Simulation summary

| compound | space group | system | experimental value | functional | result |
|---|---|---|---|---|---|
| Tl₂TeCl₆ | Fm3̄m, cubic | - | - | r2SCAN+rVV10 | density 4.97 g/cc; decomposition energy ΔEd (compound minus competing phases) -45 meV per atom; cohesive energy (E_coh) 2.71 eV atom⁻¹ |
| GaCu | C2/m, monoclinic | - | - | r2SCAN | density 7.82 g/cc; decomposition energy ΔEd (compound minus competing phases) -10 meV per atom; cohesive energy (E_coh) 3.48 eV atom⁻¹; DOS at the Fermi level 0.24 per eV per atom |
| TaMg₂Ag₃O₆ | P6₃22, hexagonal | - | - | r2SCAN | density 6.99 g/cc; decomposition energy ΔEd (compound minus competing phases) -27 meV per atom; cohesive energy (E_coh) 5.10 eV atom⁻¹ |
| CdIr₂Y₂ | Immm, orthorhombic | - | - | r2SCAN | density 10.49 g/cc; decomposition energy ΔEd (compound minus competing phases) -34 meV per atom; cohesive energy (E_coh) 5.47 eV atom⁻¹; DOS at the Fermi level 0.60 per eV per atom |
| Ru₄SiAs | P2₁/m, monoclinic | - | - | PBE | density 10.23 g/cc; decomposition energy ΔEd (compound minus competing phases) 87 meV per atom; cohesive energy (E_coh) 5.98 eV atom⁻¹; DOS at the Fermi level 0.87 per eV per atom |
| HgNi₂Ac₂ | Cmmm, orthorhombic | - | - | r2SCAN+rVV10 | density 10.42 g/cc; decomposition energy ΔEd (compound minus competing phases) -12 meV per atom; cohesive energy (E_coh) 4.01 eV atom⁻¹; DOS at the Fermi level 0.74 per eV per atom |
| Pd₃SrCsSb₃ | C2/m, monoclinic | - | - | r2SCAN+rVV10 | density 7.07 g/cc; decomposition energy ΔEd (compound minus competing phases) 41 meV per atom; cohesive energy (E_coh) 3.76 eV atom⁻¹; DOS at the Fermi level 0.43 per eV per atom |
| AlYGe | Cmcm, orthorhombic | - | - | r2SCAN | density 5.15 g/cc; decomposition energy ΔEd (compound minus competing phases) -27 meV per atom; cohesive energy (E_coh) 4.59 eV atom⁻¹; DOS at the Fermi level 0.26 per eV per atom |
| ZrCu₂Br₆ | R3̄, rhombohedral | - | - | vdW-DF-cx | density 4.84 g/cc; decomposition energy ΔEd (compound minus competing phases) 41 meV per atom |
| Sc2MgPo2Te2 | R-3m | - | - | r2SCAN+rVV10 | density 6.15 g/cc; cohesive energy (E_coh) 3.97 eV atom⁻¹ |
| andalusite (Al₂SiO₅) | - | - | density = 3.2 g/cm³ (andalusite, 293 K) | r2SCAN | density 3.15 g/cc; decomposition energy ΔEd (compound minus competing phases) -5 meV per atom; cohesive energy (E_coh) 6.46 eV atom⁻¹ |
| RbKAl2Ge2 | P-3m1 | - | - | r2SCAN | density 3.00 g/cc; decomposition energy ΔEd (compound minus competing phases) 43 meV per atom; cohesive energy (E_coh) 2.97 eV atom⁻¹ |
| Ni₄LaCa | F4̄3m, cubic | - | - | r2SCAN | density 7.34 g/cc; decomposition energy ΔEd (compound minus competing phases) 4 meV per atom; cohesive energy (E_coh) 4.31 eV atom⁻¹; DOS at the Fermi level 0.95 per eV per atom |
| InCl3 | R-3c | - | InCl3 (C2/m): density = 3.46 g/cm³ (298 K), cohesive energy = 2.92 eV per atom (heats of formation) | r2SCAN+rVV10 | density 3.82 g/cc; decomposition energy ΔEd (compound minus competing phases) 59 meV per atom; cohesive energy (E_coh) 3.05 eV atom⁻¹ |
| TlTh₂CN | I4̄m2, tetragonal | - | - | r2SCAN | density 9.99 g/cc; decomposition energy ΔEd (compound minus competing phases) 124 meV per atom; cohesive energy (E_coh) 6.08 eV atom⁻¹; DOS at the Fermi level 0.22 per eV per atom |
| La | P6/mmm | - | La (hexagonal, P63/mmc): density = 6.19 g/cm³ (298 K), cohesive energy = 4.47 eV per atom | PBE | density 6.23 g/cc; decomposition energy ΔEd (compound minus competing phases) 31 meV per atom; cohesive energy (E_coh) 4.20 eV atom⁻¹; DOS at the Fermi level 1.53 per eV per atom |
| AlSbO4 | R32 | - | - | r2SCAN+rVV10 | density 2.98 g/cc; decomposition energy ΔEd (compound minus competing phases) 417 meV per atom; cohesive energy (E_coh) 4.96 eV atom⁻¹ |
| OsRe₄TiN₂ | R3̄m, rhombohedral | non-spin-polarized | - | r2SCAN | density 17.37 g/cc; cohesive energy (E_coh) 6.97 eV atom⁻¹; DOS at the Fermi level 0.599 per eV per atom |
| Cu₂Te | P3̄m1, trigonal | - | Cu2Te (phase not stated): density = 7.27 g/cm³, cohesive energy = 3.18 eV per atom (heats of formation) | r2SCAN | density 7.94 g/cc; cohesive energy (E_coh) 3.10 eV atom⁻¹; DOS at the Fermi level 0.436 per eV per atom |
| InNiGe | R3̄m, rhombohedral | - | - | r2SCAN | density 7.90 g/cc; decomposition energy ΔEd (compound minus competing phases) 35 meV per atom; cohesive energy (E_coh) 3.80 eV atom⁻¹; DOS at the Fermi level 0.34 per eV per atom |
| Mo₂Tb₂C₃ | C2/m, monoclinic | - | - | r2SCAN | density 8.67 g/cc; decomposition energy ΔEd (compound minus competing phases) -55 meV per atom; DOS at the Fermi level 0.22 per eV per atom |
| NiLaC₂ | Amm2, orthorhombic | - | - | r2SCAN | density 6.61 g/cc; decomposition energy ΔEd (compound minus competing phases) -37 meV per atom; cohesive energy (E_coh) 6.30 eV atom⁻¹; DOS at the Fermi level 0.51 per eV per atom |
| MoAs | I4₁md, tetragonal | - | - | r2SCAN | density 8.76 g/cc; decomposition energy ΔEd (compound minus competing phases) 75 meV per atom; cohesive energy (E_coh) 4.48 eV atom⁻¹; DOS at the Fermi level 0.67 per eV per atom |
| AuOF | R-3 | - | - | r2SCAN+D4 | density 8.68 g/cc; decomposition energy ΔEd (compound minus competing phases) -33 meV per atom |